- monoclinic Na₂CeCoF₈ [P2/m]: r²SCAN+U shifted to the HSE06 gap calculated blueshift of the absorption onset from the bandgap 0.22 eV, direct absorption edge (α = 10 μm⁻¹) 3.92 eV, direct-transition absorption coefficient α(589 nm) 1.6 per μm, ideal solar cell efficiency η (thickness L = 0.5 μm, direct absorption) 14.5 %
- hexagonal Ti₄AlCN₂ [P6₃/mmc]: r2SCAN meta-GGA number of electrons in occupied 3d states per Ti atom 2.7, E_F-referenced center of mass of the occupied Ti 3d partial DOS -3.01 eV, number of electrons in occupied 3p states per Al atom 2.3, E_F-referenced center of mass of the occupied Al 3p partial DOS -2.76 eV, number of electrons in occupied 2p states per C atom 3.4, E_F-referenced center of mass of the occupied C 2p partial DOS -3.57 eV
- tetragonal BaRhZnIn₂ [P4/mmm]: r2SCAN meta-GGA number of electrons in occupied 5p states per Ba atom 5.9, E_F-referenced center of mass of the occupied Ba 5p partial DOS -14.19 eV, number of electrons in occupied 4d states per Rh atom 8.5, E_F-referenced center of mass of the occupied Rh 4d partial DOS -2.77 eV, number of electrons in occupied 3d states per Zn atom 10, E_F-referenced center of mass of the occupied Zn 3d partial DOS -7.15 eV
- monoclinic Na₃NpS₄ [P2/c]: r2SCAN meta-GGA E_hull 34 meV atom⁻¹, cohesive energy 3.95 eV per atom, ρ 3.98 g/cm3, energy of formation including the spin-orbit interaction -1.537 eV per atom